Crystal; System; Theory; Remark; Result
amorphous Al₂O₃ with 7.2 OH per 100 Å² of surface; "reaction MoCl5 → MoCl4* + Cl* at a full inhibitor layer of ethanol (bound by EtOH + OH* → C2H5O* + H2O; 5.4 per nm²), slab cell with a surface area of 1.11 nm²"; r2SCAN+rVV10; "not checked against measurements; one patch of a glass that a learned potential made; the slab has a lower form"; reaction energy (from the separated reactants to the adsorbed products) 0.13 eV
otherwise clean Si(001)-2×1 with one P atom replacing the atom at the nearest equivalent top site not bonded to the site; "reaction PH2* → PH* + H* (decomposition of an adsorbed fragment; the group's H moves to a surface Si atom that is two bonds from its site, and its P atom bonds to a surface Si atom that is bonded to its site) at the two atoms of one dimer (Si-PH2 and Si-H), lateral cell area of 2.36 nm²"; RPBE//r2SCAN+rVV10; "not checked against measurements; a bare dimer is flat rather than buckled in some state; its electronic state is in doubt"; reaction energy 0.18 eV
dissociation of adsorbed BN into adsorbed B and N on Ru(0001); -; optB88-vdW//rev-vdW-DF2; not checked against measurements; reaction energy (each species adsorbed separately) -0.34 eV
amorphous Si₃N₄ with surface densities of 4.3 NH₂ and 4.3 NH per nm²; "reaction N-[C4H8O]* + HfI4 → N-HfI3* + [C4H8O]I* at a full inhibitor layer of butanal (bound by butanal → C4H8O*; 0.9 per nm²), slab cell with a surface area of 1.16 nm²"; optB88-vdW//r2SCAN+rVV10; "not checked against measurements; its edge-sharing tetrahedra may be unusually reactive; one patch of a glass that a learned potential made; the slab has a lower form"; reaction energy (from the separated reactants to the adsorbed products) -1.70 eV